RbPbBr2I (space group P4/mmm) was studied in PET-OMAD-S (machine-learned potential), where its volume equals 42.9 Å³/atom.

Within PBE, spinel Co₃S₄ (under biaxial strain of +0.75% in the (001) plane) is found to have a computed band gap of 0.00 eV.

NbTaLi₂O₆ (space group C2) (under biaxial strain of +2% in the (100) plane) was studied in SCAN (remark: doubtful), where its hole mass (harmonic mean over directions) equals 1.538 m_e.

Rh₂EuAs₂ (space group I4/mmm) was studied in PBE, where its energy of formation equals -0.82 eV/atom.

Within PBEsol, ZnCu₇ (space group P2/m) is found to have a lattice constant a of 4.391 Å, a lattice constant b of 2.544 Å, a lattice constant c of 8.408 Å, a density of 9.168 g/cm³, a mean distance to the nearest neighbour of 2.521 Å and a β of the conventional cell of 100.3 °.

Within r2SCAN+SOC, TiMoN₂ (space group P6̄m2) (cell parameters taken from ZrTiN₂) is found to have a density of states within about 0.2 eV of the Fermi level of 0.710 states/eV per atom and a mean Fermi velocity of 2.883 10⁵ m/s.

Within rev-vdW-DF2, ReMoW₂S₈ (space group P6̄m2) is found to have a volume of 17.9 Å³/atom.

Within r²SCAN, Zr₅CN₄ (space group C2/m) (under biaxial strain of +3% in the (100) plane) is found to have a computed band gap of 0.00 eV.

PdTiZr₂Si₄ (space group Pm) (uniaxial [001] strain of +3%) was studied in r²SCAN, where its density of states within about 0.2 eV of the Fermi level equals 0.379 states/eV per atom, its energy relative to the unstrained cell equals 3.650 meV/atom and its uniaxial stress, positive in tension equals 2.493 GPa.

Within PBEsol, C₃Si (space group P4̄m2) (under biaxial strain of +1% in the (001) plane) is found to have a static permittivity of 8.8.

Within GW (G0W0@PBE), In2Al2S3Se (space group Pm) (+0.75% biaxial strain in the (010) plane) is found to have a computed smallest direct gap of 2.673 eV.

Within HSE06@PBE, Sn₂AlLiP₄ (space group I4̄) (pressure: 1.5 GPa) is found to have a computed band gap of 1.93 eV.

V₂NbHfO₈ (space group C2/m) (cell parameters taken from HfNbIr₂O₈) was studied in PBE, where its largest spin moment on one atom equals 1.456 μB.

rutile-type SiO₂ (uniaxial [110] strain of +3%) was studied in PBEsol, where its lowest optical phonon at the zone centre (negative if imaginary) equals 222.3 cm⁻¹ and its mean electronic relative permittivity equals 3.486. In experiments on unstrained SiO2 (amorphous), the electronic permittivity is 2.15 (high-frequency dielectric constant).

Within PET-OMAD-S (machine-learned potential), HfSiC₂ (space group P6₃mc) (remark: without LO-TO splitting) is found to have a top optical phonon of 800 cm-1.

L12 Au₃Cu was studied in EAM (force field), where its longitudinal speed of sound in a polycrystal equals 3.466 km/s, its transverse speed of sound in a polycrystal equals 1.478 km/s and its elastic Debye temperature equals 198.6 K.

Within PBEsol, MgSnPbS₃ (space group I4mm) is found to have a hole mass (harmonic mean over directions) of 0.185 m_e.

VNbTa₂O₁₀ (space group Pm) (under biaxial strain of -1% in the (100) plane) was studied in PBE, where its volume equals 13.6 Å³/atom.

Ta₂LiKO₆ (space group R3) (uniaxial [0001] strain of +1%) was studied in PBE, where its mean electron mass equals 1.02 m_e.

Within HSE06@PBE, Cs₆OBr₄ (space group R3̄c) (cell parameters taken from Cs₆OCl₄) is found to have a computed band gap of 3.32 eV.

TaMoS4 (space group P-6m2) (+1.2% biaxial strain in the (0001) plane) was studied in PBE+D3(BJ), where its strain normal to the (0001) plane equals -0.261 %.

Within PET-MAD-S 1.6 (machine-learned potential), Pt₂ZnHgF₁₂ (space group P1̄) is found to have a bulk modulus of 39 GPa.

CaSi₂ (space group P4₁32) was studied in PET-OMAD-S (machine-learned potential), where its bulk modulus equals 65 GPa.

Y2Sc2InN5 (space group R3m) was studied in AM05, where its hole mass (harmonic mean over directions) equals 0.418 m_e.